According to LDA, PbSSeSn (Pm, no. 6) ((001) in-plane biaxial strain of -2%) has a hole mass (harmonic mean over directions) of 0.308 m_e.

According to optB86b-vdW, Si$_5$Sn (Imm2, no. 44) (P = 1.5 GPa) (remark: doubtful: the gap is so narrow that the bands may be inverted) has a hole mass (harmonic mean over directions) of 0.195 m_e.

According to PBE, GaInO$_3$ (Cm, no. 8) (-1% axial strain in the [010] direction) has a hole mass (harmonic mean over directions) of 4.088 m_e, an energy relative to the unstrained cell of 0.776 meV/atom and a uniaxial stress, positive in tension of -1.813 GPa.

At the LDA level, wurtzite SeZn (P6$_3$mc, no. 186) shows a hole mass (harmonic mean over directions) of 0.257 m_e. In experiments on SeZn (phase not stated), the hole mass is 0.6 m_e (300 K, zincblende and wurtzite not distinguished).

According to LDA, a free-standing 2D crystal of GeS (constrained to the GeSe lattice) (remark: doubtful) has a hole mass (harmonic mean over directions) of 0.334 m_e.

According to PBEsol, ScCu3Se3 (R-3) (at 10 GPa) has a hole mass (harmonic mean over directions) of 0.280 m_e.

According to PBEsol, Al2Ga2SiO8 (C2/m) (-0.8% uniaxial strain along [100]) has a hole mass (harmonic mean over directions) of 3.193 m_e, an energy relative to the unstrained cell of 0.405 meV/atom and a uniaxial stress, positive in tension of -1.276 GPa.

At the optB88-vdW level, ordered W$_{0.75}$Mo$_{0.25}$S$_{0.5}$Se$_{1.5}$ (Pm, no. 6) ([010] axis strained by +4.5%, remaining dimensions unchanged) shows a hole mass (harmonic mean over directions) of 0.816 m_e, an energy relative to the unstrained cell of 22.21 meV/atom and a uniaxial stress, positive in tension of 7.226 GPa.

According to PBEsol+D3(BJ), AlAsGa$_2$P$_2$ (P3m1, no. 156) has a hole mass (harmonic mean over directions) of 0.200 m_e.

At the r2SCAN level, ordered Zn$_2$Ge$_{0.5}$Si$_{0.5}$O$_4$ (I-4, no. 82) (+2% axial strain in the [110] direction) (remark: doubtful) shows a hole mass (harmonic mean over directions) of 2.731 m_e.

According to PBE+D3, C$_7$GeSi$_4$ (P-6, no. 174) ([11-20]–[1-100] shear strain: +0.75%) (remark: doubtful: the gap is so narrow that the bands may be inverted) has a hole mass (harmonic mean over directions) of 0.122 m_e.

At the rev-vdW-DF2 level, Cl$_6$CsKSn (F-43m, no. 216) ([001] axis strained by -2.4%, remaining dimensions unchanged) (remark: doubtful) shows a hole mass (harmonic mean over directions) of 1.417 m_e.

According to PBEsol, GeO$_6$SiTi (P2, no. 3) (-1.2% axial strain in the [001] direction) has a hole mass (harmonic mean over directions) of 2.450 m_e, an energy relative to the unstrained cell of 0.605 meV/atom and a uniaxial stress, positive in tension of -0.864 GPa.

According to r2SCAN, CdSeTe$_2$Zn$_2$ (Cm, no. 8) ((010) plane strained biaxially by +2.4%, remaining dimensions unchanged) has a hole mass (harmonic mean over directions) of 0.229 m_e, an energy relative to the unstrained cell of 11.59 meV/atom and a mean in-plane stress, positive in tension of 2.577 GPa.

At the GLLB-SC level, BN (P-6m2) (remark: doubtful) shows a hole mass (harmonic mean over directions) of 1.662 m_e.

According to PBE, ordered InAg$_2$Cl$_{2.5}$Br$_{0.5}$ (P3m1, no. 156) ((10-10) in-plane biaxial strain of -1%) has a hole mass (harmonic mean over directions) of 1.123 m_e, an energy relative to the unstrained cell of 0.433 meV/atom and a mean in-plane stress, positive in tension of -0.180 GPa.

At the LDA level, ordered ScIn$_{0.5}$Ga$_{0.5}$O$_3$ (R3, no. 146) ((0001) plane strained biaxially by +1.5%, remaining dimensions unchanged) (remark: doubtful) shows a hole mass (harmonic mean over directions) of 2.603 m_e.

According to PBEsol, MgPbS$_2$ (R3m, no. 160) (P = 1.5 GPa) has a hole mass (harmonic mean over directions) of 0.689 m_e.

At the LDA level, Ga2Al2PAs3 (P-4m2) (+1% biaxial strain in the (001) plane) shows a hole mass (harmonic mean over directions) of 0.190 m_e.

According to r²SCAN+D4, CuAu-ordered GaAlAs2 (P-4m2) (+1.5% uniaxial strain along [100]) has a hole mass (harmonic mean over directions) of 0.202 m_e, an energy relative to the unstrained cell of 1.877 meV/atom and a uniaxial stress, positive in tension of 1.762 GPa.

At the PBEsol level, InGaAl2AsP2Sb (Pm) (remark: doubtful: the gap is so narrow that the bands may be inverted) shows a hole mass (harmonic mean over directions) of 0.159 m_e.

At the PBE+D3(BJ) level, AlAs$_2$Ga$_2$P (Pm, no. 6) ((001) in-plane biaxial strain of -1%) shows a hole mass (harmonic mean over directions) of 0.170 m_e.

At the mBJ level, Al2O3 (R-3) (-3% biaxial strain in the (0001) plane) (remark: doubtful) shows a hole mass (harmonic mean over directions) of 1.764 m_e.

At the PBEsol level, AgO$_6$SbTi$_2$ (R3, no. 146) ((0001) in-plane biaxial strain of -2.25%) shows a hole mass (harmonic mean over directions) of 1.427 m_e.

At the LAK level, ordered Hf$_{0.5}$Zr$_{0.5}$GeO$_4$ (P-4m2, no. 115) shows a hole mass (harmonic mean over directions) of 4.454 m_e.

According to PBE, Li$_2$NbO$_6$V (R-3, no. 148) has a hole mass (harmonic mean over directions) of 2.016 m_e.

At the r²SCAN+D3(BJ) level, O$_4$Ru (C2/c, no. 15) (remark: doubtful) shows a hole mass (harmonic mean over directions) of 4.445 m_e.

According to WC, AgCuS (Pnma, no. 62) (+1% axial strain in the [010] direction) has a hole mass (harmonic mean over directions) of 0.696 m_e.

At the LDA level, CuNa$_3$O$_3$ (P4$_2$/mnm, no. 136) ((110) in-plane biaxial strain of -1.5%) (remark: doubtful) shows a hole mass (harmonic mean over directions) of 6.110 m_e.

At the PBE level, AlB$_3$Ga$_2$N$_6$ (P3m1, no. 156) shows a hole mass (harmonic mean over directions) of 0.684 m_e.

According to r2SCAN, spinel N$_4$SiSn$_2$ has a hole mass (harmonic mean over directions) of 0.617 m_e, a shear modulus (Hill average) of 159.3 GPa, a Young's modulus (Hill average) of 388.2 GPa, an elastic constant C11 of 401.5 GPa and an elastic constant C12 of 143.7 GPa.

According to PBEsol, O$_2$Si (P6$_2$22, no. 180) ([1-100]–[11-20] shear strain: +2.25%) (remark: doubtful) has a hole mass (harmonic mean over directions) of 3.014 m_e.